Computed values

amorphous InGaZnO4 with a low mass density of 5.53 g cm⁻³, Ga atom (bonded to 4 O; 3.99 Å from the defect) at an O vacancy holding two H (charge +2; as one H on metal and a hydroxyl; the missing O was bonded to 3 In and 1 Ga; nearest metals Ga at 1.9 Å, In at 2.3 Å, In at 2.4 Å, In at 2.6 Å and In at 3.5 Å) / HSE06 on r2SCAN geometries (remark: such values missed their lab check; a learned potential made the glass; includes a lasting rearrangement of the glass) / quadrupole coupling C_Q of ⁷¹Ga 18.5 MHz